Calculated properties

With r²SCAN, we obtain for the (0 0 1) surface of BaZn2Ge2 (I4/mmm) a surface energy of 0.8 J/m2.
Calculations on the (0 0 1) surface of HgCrTeO6 (C2/c) with r²SCAN yield a surface energy of 0.6 J/m2.
With r²SCAN, we obtain for the (1 0 1) surface of HoRuSi (Pnma) a surface energy of 1.3 J/m2.
With r²SCAN+rVV10, we obtain for the (0001) surface of KSnAs (P63mc) a surface energy of 0.5 J/m2.
With r²SCAN, we obtain for the (1 0 2) surface of Sr2CuGa3 (Fmmm) a surface energy of 0.7 J/m2.
Calculations on the (1 1 0) surface of orthorhombic PtSi (Pnma) with r²SCAN yield a surface energy of 1.3 J/m2.
Calculations on the (0 1 0) surface of Li2SnSe3 (Cc) with r²SCAN yield a surface energy of 0.4 J/m2.
With r²SCAN, we obtain for the (1 1 -3) surface of Pt5B2 (C2/m) a surface energy of 1.0 J/m2.
With r²SCAN, we obtain for the (0 0 1) surface of Y2RhSi (Amm2) a surface energy of 1.0 J/m2.
Calculations on the (0 0 1) surface of Ag2CdSiTeS3 (Cm) with r²SCAN+rVV10 yield a surface energy of 0.4 J/m2.
Calculations on the (01-15) surface of beta-MoB2 with r²SCAN+rVV10 yield a surface energy of 3.2 J/m2.
Calculations on the (001) surface of Ag2SiO3 (P212121) with r²SCAN yield a surface energy of 0.7 J/m2.
Calculations on the (10-17) surface of Ti5CN4 (R-3m) with r²SCAN yield a surface energy of 1.9 J/m2.
Calculations on the (1 1 0) surface of InTeS (P21/c) with r²SCAN+rVV10 yield a surface energy of 0.3 J/m2.
Calculations on the (1 0 1) surface of Be2PbSiAs4 (I-4) with r²SCAN yield a surface energy of 0.8 J/m2.
With r²SCAN+rVV10, we obtain for the (3 1 0) surface of Ag2SiSeS2 (Cmc21) (remark: perhaps lowered by a distortion) a surface energy of 0.4 J/m2.
With r²SCAN+rVV10, we obtain for the (100) surface of tolovkite (IrSbS) (P213) a surface energy of 1.5 J/m2.
With r²SCAN+rVV10, we obtain for the (10-17) surface of Bi2SiSe4 (R3m) (remark: may be polar) a surface energy of 0.4 J/m2.
Calculations on the (011) surface of ZrNb3 (Immm) with r²SCAN yield a surface energy of 2.0 J/m2.
With r²SCAN+rVV10, we obtain for the (10-13) surface of Ge2Te3 (P-31m) a surface energy of 0.3 J/m2.
With r²SCAN+rVV10, we obtain for the (0 1 0) surface of AgCdGaTe3 (Cm) a surface energy of 0.3 J/m2.
Calculations on the (1 1 -2) surface of NaMgBO3 (C2/c) with r²SCAN yield a surface energy of 1.1 J/m2.
Calculations on the (01-12) surface of pyrophanite (MnTiO3) with r²SCAN+U yield a surface energy of 1.2 J/m2.
Calculations on the (1 0 0) surface of K2BeO2 (P21/c) with r²SCAN yield a surface energy of 0.3 J/m2.